AlB2-type ZrB2 by RPBE + Boltzmann transport with electron-phonon scattering (remark: the same calculation in r2SCAN missed its lab check) => phonon-limited resistivity at 295 K (along a) 4.90 μΩ cm, phonon-limited resistivity at 295 K (along c) 6.10 μΩ cm, phonon-limited resistivity at 295 K (from the conductivity's mean over directions) 5.24 μΩ cm, electron mean free path at 295 K, as ρλ over the phonon-limited resistivity 44.5 nm
CsCl-type CaHg (Pm-3m) by RPBE + Boltzmann transport with electron-phonon scattering (remark: the same calculation in r2SCAN missed its lab check) => phonon-limited resistivity at 295 K 12.1 μΩ cm, electron mean free path at 295 K, as ρλ over the phonon-limited resistivity 9.26 nm
NiRhP (P4/nmm) by r2SCAN + Boltzmann transport with electron-phonon scattering (remark: this method missed its lab check) => phonon-limited resistivity at 295 K (along a) 19.9 μΩ cm, phonon-limited resistivity at 295 K (along c) 19.2 μΩ cm, phonon-limited resistivity at 295 K (from the conductivity's mean over directions) 19.7 μΩ cm, electron mean free path at 295 K, as ρλ over the phonon-limited resistivity 16.0 nm
Ta2N (P-3m1) by r2SCAN + SOC + Boltzmann transport (remark: the same calculation in r2SCAN missed its lab check) => phonon-limited resistivity at 295 K (along a) 24.6 μΩ cm, phonon-limited resistivity at 295 K (along c) 13.4 μΩ cm, phonon-limited resistivity at 295 K (averaged over directions) 19.2 μΩ cm
rock-salt NbC (Fm-3m) by r2SCAN + SOC + Boltzmann transport (remark: the same calculation in r2SCAN missed its lab check; the mean free path is too short for Boltzmann transport to be reliable) => phonon-limited resistivity at 295 K 24.7 μΩ cm, phonon-limited resistivity at 373 K 32.2 μΩ cm, phonon-limited resistivity at 673 K 59.2 μΩ cm
CaAg (Cmcm) by PBEsol + Boltzmann transport (remark: the same calculation in r2SCAN missed its lab check) => phonon-limited resistivity at 295 K (along a) 14.2 μΩ cm, phonon-limited resistivity at 295 K (along b) 12.8 μΩ cm, phonon-limited resistivity at 295 K (along c) 6.83 μΩ cm, phonon-limited resistivity at 295 K (averaged over directions) 10.2 μΩ cm
alpha-MoSi2 (I4/mmm) by PBEsol + Boltzmann transport with electron-phonon scattering (remark: the same calculation in r2SCAN missed its lab check) => phonon-limited resistivity at 295 K (along a) 17.6 μΩ cm, phonon-limited resistivity at 295 K (along c) 12.2 μΩ cm, phonon-limited resistivity at 295 K (from the conductivity's mean over directions) 15.3 μΩ cm, electron mean free path at 295 K, as ρλ over the phonon-limited resistivity 33.4 nm
AlB2-type BaGa2 (P6/mmm) by r2SCAN + Boltzmann transport with electron-phonon scattering (remark: this method missed its lab check) => phonon-limited resistivity at 295 K (along a) 64.8 μΩ cm, phonon-limited resistivity at 295 K (along c) 212 μΩ cm, phonon-limited resistivity at 295 K (from the conductivity's mean over directions) 84.3 μΩ cm, electron mean free path at 295 K, as ρλ over the phonon-limited resistivity 3.11 nm
LaPd (Cmcm) by r2SCAN + Boltzmann transport (remark: this method missed its lab check) => phonon-limited resistivity at 295 K (along a) 23.6 μΩ cm, phonon-limited resistivity at 295 K (along b) 30.5 μΩ cm, phonon-limited resistivity at 295 K (along c) 17.3 μΩ cm, phonon-limited resistivity at 295 K (averaged over directions) 22.5 μΩ cm
L21 LuCu2In by RPBE + Boltzmann transport (remark: the same calculation in r2SCAN missed its lab check) => phonon-limited resistivity at 295 K 15.0 μΩ cm, phonon-limited resistivity at 373 K 19.1 μΩ cm, phonon-limited resistivity at 673 K 34.0 μΩ cm
LaGa2 (P6/mmm) by r2SCAN + Boltzmann transport with electron-phonon scattering (remark: this method missed its lab check; the lattice has imaginary phonons at 295 K in one or more functionals; the phonons aren't converged) => phonon-limited resistivity at 295 K (along a) 41.6 μΩ cm, phonon-limited resistivity at 295 K (along c) 88.0 μΩ cm, phonon-limited resistivity at 295 K (from the conductivity's mean over directions) 50.4 μΩ cm, electron mean free path at 295 K, as ρλ over the phonon-limited resistivity 3.60 nm
V3B2 (P4/mbm) by RPBE + Boltzmann transport (remark: the same calculation in r2SCAN missed its lab check) => phonon-limited resistivity at 295 K (along a) 12.7 μΩ cm, phonon-limited resistivity at 295 K (along c) 7.37 μΩ cm, phonon-limited resistivity at 295 K (averaged over directions) 10.2 μΩ cm